Q: What does r2SCAN give for SrCu2Ga [R-3m]?
A: The mass density is 5.70 g/cc, the energy above the convex hull of competing phases is -19 meV/atom, the cohesive energy is 3.38 eV atom⁻¹ and the N(EF) is 0.45 per eV per atom.

Q: What does r2SCAN give for W7ReSi4 [C2]?
A: The bulk modulus B0 is 304 GPa.

Q: What does r2SCAN give for YThO₃I [P4/nmm, tetragonal]?
A: The E_f is -3.6 eV atom⁻¹.

Task: estimate the r2SCAN result for SrCaOBrCl [C2/m, monoclinic].
Answer: E_f -2.8 eV atom⁻¹

Task: estimate the HSE06 with spin-orbit coupling where it matters, at 300 K result for CdAl₂O₄ [R-3m, rhombohedral].
Answer: density of states effective mass for electrons mde with the HSE06 hybrid functional 0.33 mₑ

Task: estimate the r2SCAN+rVV10 result for CdSiTe₃ [R-3, rhombohedral].
Answer: net magnetic moment μ 0.0 μB/atom

Q: What does HSE06 give for Sr₆Bi₂Se₃ [C2/m, monoclinic]?
A: The computed bandgap energy is 0.4 eV.

Task: estimate the r2SCAN result for Cs4Ta7Se14 [P-6].
Answer: E_f -1.1 eV atom⁻¹